Computed values

Compound  Space group  Functional  E<sub>form</sub> [eV atom⁻¹]
NbCrCo  Imma  r²SCAN  0.04
ordered Zr<sub>0.5</sub>Ti<sub>0.5</sub>PdCuIn  P-4m2  r²SCAN  -0.46
C<sub>4</sub>NTi<sub>8</sub>  R-3m  r²SCAN  -1.02
LaPd<sub>2</sub>Y<sub>3</sub>  Pmc2<sub>1</sub>  r²SCAN  -0.60
Ce<sub>2</sub>InK<sub>3</sub>S<sub>6</sub>  C2/m  r2SCAN+rVV10  -1.77
Zr4InC2  R-3m  r²SCAN  -0.76
HfNiCuAl  P-3m1  r²SCAN  -0.52
Mn<sub>5</sub>Sn<sub>7</sub>  I4mm  r²SCAN  0.04